Simulation summary

Al2 Bi2 Ga2 P1 Sb1 (C2, monoclinic)
functional: PBEsol+D3
remark: doubtful: it includes the strain energy of another functional's geometry
formation enthalpy: -0.07 eV per atom

tungsten mononitride (P63mc, hexagonal)
functional: RPBE
remark: doubtful: it includes the strain energy of another functional's geometry
formation enthalpy: 0.10 eV per atom
measured: WN (δ, WC-type, P-6m2): formation enthalpy = -0.127 eV/atom (298 K)

Si5 Sn3 (Pm, monoclinic)
functional: r2SCAN meta-GGA
formation enthalpy: 0.16 eV per atom

Nb2 S3 Se1 Te4 W2 (P3m1, trigonal)
functional: r2SCAN+rVV10+SOC
remark: doubtful: it includes the strain energy of another functional's geometry
formation enthalpy: -0.58 eV per atom

Mo1 N2 Ti1 (P-3m1, trigonal)
functional: GGA-PBE
formation enthalpy: -1.03 eV per atom

Ba1 Hf1 O6 Sr1 Zr1 (Pmmm, orthorhombic)
functional: r2SCAN meta-GGA
remark: doubtful: it includes the strain energy of another functional's geometry
formation enthalpy: -3.66 eV per atom

Al1 In1 O3 (Cm, monoclinic)
functional: DFT-LDA
remark: doubtful: it includes the strain energy of another functional's geometry
formation enthalpy: -2.54 eV per atom

Br4 Cr1 Cu1 (P2/m, monoclinic), 2D form, 1 layer
functional: rVV10
formation enthalpy: -0.73 eV per atom

Al1 Cd1 In2 Ni4 Zr2 (Amm2, orthorhombic)
functional: LAK
remark: doubtful: it includes the strain energy of another functional's geometry
formation enthalpy: -0.17 eV per atom

As1 Ga2 In3 Sb4 (Cm, monoclinic)
functional: PET-MAD-S 1.6 (machine-learned potential)
formation enthalpy: -0.24 eV per atom

Hf2TiSnS8 (Cm), sheet, 1 layer
functional: vdW-DF-cx
remark: doubtful: it includes the strain energy of another functional's geometry
formation enthalpy: -1.30 eV per atom

C1 Hf2 N2 Ti1 (Imm2, orthorhombic)
functional: r2SCAN meta-GGA
remark: doubtful: it includes the strain energy of another functional's geometry
formation enthalpy: -1.67 eV per atom